First-principles data

Q: What does r²SCAN+rVV10 shifted to the HSE06 gap give for Yb2SI2 in R-3m?
A: The calculated offset of the absorption onset above the band gap is 0.16 eV, the direct absorption onset at α = 10 μm⁻¹ is 1.92 eV, the coefficient of direct absorption for 589 nm light is 53 per μm and the photovoltaic efficiency limit of a 0.5 μm film from direct optical transitions is 22.0 %.

Task: estimate the r²SCAN result for monoclinic Al3Cu2Mg2 in C2/m.
Answer: plasma frequency ω_p 6.54 eV, rms band velocity at the Fermi level 10.2 ×10⁵ m/s, product of resistivity and mean free path 12.4 ×10⁻¹⁶ Ω m², minimum plasma frequency 5.84 eV, highest plasma frequency ω_p in any direction 6.89 eV and ρ_0λ along the best axis 11.3 ×10⁻¹⁶ Ω m²